Calculated properties

amorphous InGaZnO4 with 6.9 OH per nm², band of the Hf-Cl stretch of Cl bonded to Hf (mixed with the motion of the slab's own bonds; one mode per cell) at the reacting site before the step O-HfCl3* + H2O → O-HfCl2(OH)* + HCl (earlier: HfCl4 binds at O-H and loses Cl as HCl), 1.2 nm² cell by r2SCAN+rVV10 (remark: one small patch, and a learned potential made the glass; other bonds also changed, which the equation doesn't show; less sure, as it couples to atoms that were held) -> assigned motion's contribution to the vibrational band 59 %
reaction NiCl2* + SiI3* → NiCl* + SiClI3* on Ni/Si-terminated NiSi(010) (axes b < a < c) by RPBE//rev-vdW-DF2 (remark: an adsorbate has partly split; a reactant or product has no intact minimum; further bonds break past the saddle) -> activation barrier with respect to the separately adsorbed reactants 0.46 eV
fluorinated monoclinic ZrO2(-111), with 18.0 F per nm², reaction Zr* + F* + iPrOH(g) → Zr(OiPr)* + HF(g) at a top Zr atom (originally bonded to 6 F; already out on the surface, 6.4 Å from its lattice site), in a rebuilt form of the surface, 1.33 nm² cell by r2SCAN+rVV10 (remark: not checked against measurements; includes a rearrangement of the surface; the surface has many rebuilt forms, and lower ones may exist; the surface is metastable, as it has a lower form) -> reaction energy of the ligand's uptake -0.02 eV
reaction Al(N(CH3)2)3* → Al(N(CH3)2)2* + N(CH3)2* on Al-terminated RuAl(100) precovered with 2.5 (Cp) per nm², A = 1.61 nm² by harmonic transition-state theory on rev-vdW-DF2 (remark: this method missed its lab check on clean surfaces' barriers; may be too fast, as any rise to the separated fragments isn't counted) -> log10 of the forward rate coefficient in s⁻¹ at 200 °C 5.8, log10 of the forward rate coefficient in s⁻¹ at 300 °C 7.4, log10 of the forward rate coefficient in s⁻¹ at 400 °C 8.5
a Ga vacancy with added 3 H near the interface of Si3N4 on the polar faces of Al0.25Ga0.75N, 3.2 Å into the Al0.25Ga0.75N from interface 1, the metal face, (0001), of Al0.25Ga0.75N against Si3N4 by HISS (remark: one site in one model; the defect moves or rebonds away from this site; not checked against measurements) -> binding energy relative to 3 free H atoms (positive if bound), Fermi level at the VBM of Al0.25Ga0.75N 11.10 eV
α-cristobalite SiO2(101) with 4.9 single silanols per nm², band of the bend of OH bonded to Ru (one mode per cell) at the reacting site after the step O-Ru(C5H5)* + H2O → O-Ru(OH)* + CpH (earlier: RuCp2 binds at O-H and loses Cp as CpH), 1.6 nm² cell by r2SCAN+rVV10 (remark: not checked against measurements; the product may have lower forms) -> absolute IR intensity A per cell (E-field perpendicular to the surface) 52 km/mol
bare monoclinic ZrO2(-111), O atom (bonded to O, and to 2 Zr of the surface) of intact adsorbed O3, coverage 0.75 per nm² by PBEsol ΔSCF on r2SCAN+rVV10 geometries (remark: its lab check passed, but had no case like this; less sure, as electrons probably drifted into a level that the hole pulls down) -> O 1s BE (vs. E_vac of the adsorbate-free surface, one-point calibration to experiment) 537.00 eV, O 1s binding energy shift relative to the substrate peak 1.66 eV
N diffusion along the coincidence interface of W(001) with TiN(001), surface cell ratio 8:9, misorientation 45°, ε1 = -0.2% and ε2 = -0.2% in TiN by DFT (r2SCAN) (remark: this method missed its lab check; an idealized interface) -> energy barrier for interstitial nitrogen migration parallel to [010] 2.48 eV, energy barrier for interstitial nitrogen migration parallel to [-100] 2.48 eV
reaction Rh(EtCp)(cod)* + O* → Rh(EtCp)* + cyclo[CH(O)CH2CH2CHCHCH2CH2CH]* on Rh(211), cod: 1,5-cyclooctadiene by RPBE//rev-vdW-DF2 (remark: this method puts whole depositions too far uphill; an adsorbate's ring lies on the surface, and has nearly left its metal) -> energy change of the surface reaction, each species adsorbed on its own -1.32 eV
gaseous Ni(C14H14) (C14H14 has SMILES C(=CCc1cc[cH-]c1)Cc1cc[cH-]c1), from the P21/c crystal, 8 f.u. per primitive cell by r2SCAN on an unrelaxed geometry taken from a crystal -> relative energy of the S = 0 state with respect to the S = 1 state 92 kJ mol⁻¹
aqueous ScF2(H2O)-OSc(OH)2(H2O) + H2O2 reaction (Sc–O cleaved, etchant O–O bond preserved, Sc2O3 cluster model), 3 extra explicit H2O, [etchant] = 1 M, incoming ligand coordinates to the metal first by ωB97M-V/C-PCM//B3LYP-D4 (remark: this method missed its lab check; in ωB97M-V/SMD it lies below a neighboring minimum, so is no barrier from that side; includes the metal's uptake of water; the metal may hold too few waters; forms with a further bridge, which can be much lower, were left out) -> ΔG of TS2 vs. separated reactants (H transfer, 25 °C) -120.7 kJ mol⁻¹, Gibbs free energy of TS3 (H transfer) relative to the separated reactants at 25 °C -125.6 kJ mol⁻¹
AlAs (F-43m) with 6.25% of the Al atoms replaced by Mg (1.4×10²¹ cm⁻³), periodic dopants in the neutral charge state, lattice vectors of the r2SCAN-relaxed undoped host, spin-orbit effects omitted by LAK on r2SCAN geometries (remark: not checked against measurements) -> M_rms·V_cell for dopant scattering of holes (q = 0.78 Å⁻¹, states 0.18 eV from E_v) 73 eV Å³
c-In2O3, point defect Pt_In, S6-symmetric In site, q = +2, 1 unpaired electron(s), no free-carrier scattering, 1×10²⁰ cm⁻³ by HSE06 (partly with r2SCAN force constants) + T-matrix and Boltzmann transport (remark: the same calculation in r2SCAN missed its lab check on dopants that give free carriers; the defect's scattering is probably a little low; leaves out scattering by the defect's spin or reorientation) -> 300 K lattice thermal conductivity with phonon MFPs boundary-limited to 20 nm 3.48 W/(m·K), 300 K lattice thermal conductivity with phonon MFPs boundary-limited to 100 nm 5.62 W/(m·K), 300 K lattice thermal conductivity with phonon MFPs boundary-limited to 1000 nm 9.28 W/(m·K)
Co [Fm-3m, cubic], atomic nitrogen adsorbed on the (111) surface, N* on the step hcp site, N–Co bonds: 1 to the step edge and 2 to the terrace, one adsorbate per 7.3 Å step length, non-reconstructed (332) vicinal slab, 11.3 Å terraces, close-packed B-step with a triangular microfacet by DFT-PBEsol -> vertical distance above the unrelaxed step edge 0.93 Å, in-plane offset Δx from the unrelaxed step edge in the step-down direction -1.36 Å, d_min(N-Co) 1.74 Å
corundum (Al2O3), point defect Au_i, charge 0, spin 1/2, about C1 symmetry, nucleus: Au with 3 O at 2.13 to 2.23 Å and 4 Al at 2.28 to 2.41 Å, part of the defect and with the most spin by PBEsol on HSE06 geometries (remark: this charge is never the stable one) -> net spin within the atom's Voronoi cell 0.227 electrons
aqueous, acetic acid-promoted hydrolysis of the Si–N linkage of the silicon nitride cluster SiF3–N(SiH3)2, microsolvated by 3 extra waters, 1 mol/L etchant, associative route by ωB97M-V/SMD//B3LYP-D4 (remark: this method missed its lab check) -> G_rel of the 4th TS (Si–N bond-breaking step, 25 °C, separated reactants as reference) 9.2 kJ mol⁻¹, Gibbs free energy change from the separated reactants to the product complex at 25 °C -13.9 kJ mol⁻¹
added chlorine atom in amorphous Ti42C17N41, individual cell, minimum-energy site, local environment: Ti at 2.36, 2.37, 2.44 Å by DFT (r2SCAN) (remark: a most stable site has a host atom moved to another place, and a lower one may have been missed; a learned potential made the glass) -> ν_min of the three Cl modes (host fixed) 178 cm-1, frequency of the second-lowest of the three chlorine vibrational modes with the host held fixed 296 cm-1, chlorine vibrational wavenumber in the fixed host (highest of three modes) 352 cm-1
4H-SiC, point defect Be_Si, 4H polytype, charge -1, spin 1/2, on the hexagonal site of Si, about Cs symmetry, nucleus: C with 4 Si at 1.88 to 1.90 Å, 2.95 Å from the atom with the most spin by DD-PBE0 on HSE06 geometries -> isotropic HFCC for ¹³C 10.2 MHz, dipolar part of the ¹³C hyperfine interaction, (A∥ − A_iso)/2 4.36 MHz, net spin within the atom's Voronoi cell 0.039 electrons
a shorted capacitor of polar (Pca21) Hf0.5Zr0.5O2 (001) between W(110) electrodes, 8 cation planes thick, ordered alloy, bcc W strained to fit the film, abrupt single-domain model, polarization counted from cubic fluorite, with 1/2 O removed for each outermost cation at its top interface, polarized away from the top interface by RPBE on r2SCAN+rVV10 geometries (remark: not checked against measurements) -> electric field in the film perpendicular to the interfaces (positive in the polarisation direction) 2.7 MV/cm
single Cl-for-O substitution in an amorphous oxide with cation composition In:Ga:Zn = 1:1:2, original local environment of the O site: 2 In at 2.04 and 2.17 Å, 2 Zn at 2.07 and 2.10 Å by hybrid DFT (HSE06) (remark: a learned potential made the glass; not checked against measurements; one site in one model; includes a lasting rearrangement of the glass) -> Fermi level, counted upwards from the conduction band minimum, at which the ion takes two electrons and parts into a neutral O vacancy and a distant ion (charge +1) 0.62 eV
rutile GeO2 [P4_2/mnm, tetragonal], nearest-neighbor As_Ge–V_O pair, charge 0, spin 1/2, about Cs symmetry, nucleus: Ge with 5 O at 1.87 to 1.96 Å, with the most spin by PBEsol on HSE06 geometries (remark: this charge is never the stable one) -> ⁷³Ge NQCC (eQV_zz/h) 19.0 MHz, net spin within the atom's Voronoi cell 0.324 electrons
w-AlN, point defect Co_Al, charge -2, spin 1, about C1 symmetry, nucleus: Co with 4 N at 2.06 to 2.14 Å, part of the defect and with the most spin by DD-PBE0 on HSE06 geometries -> net spin within the atom's Voronoi cell 1.938 electrons
bare monoclinic HfO2(-111), surface O atom (bonded to 2 Hf, and to Si of the adsorbate; 0.1 Å above the adsorbate-free surface's top heavy atom) beside reacted SiMeCl3 (split into CH3Cl2Si (on Hf and O) and Cl (on Hf)), coverage 0.76 per nm² by HSE06 ΔSCF on r2SCAN+rVV10 geometries (remark: its lab check passed, but had no case like this; other products may be lower) -> O 1s BE (vs. E_vac of the adsorbate-free surface, one-point calibration to experiment) 536.88 eV, O 1s binding energy shift relative to the substrate peak 1.40 eV
gallium diffusion in the Ru lattice by RPBE (remark: the same calculation in r2SCAN missed its lab check) -> vacancy-mediated migration barrier of substitutional Ga on Ru sites, as an Ga–vacancy pair 2.02 eV